DFT results

r2SCAN+rVV10 predicts that CuHg3GaTe5 (space group C222_1) (temperature: 300) has a 4ph share of heat-carrying phonon scattering at T = 300 K in vdW-corrected r2SCAN of 36 % and a phonon mean free path at 50% cumulative lattice thermal conductivity at 300 K (BTE, r2SCAN) of 6.9 nm.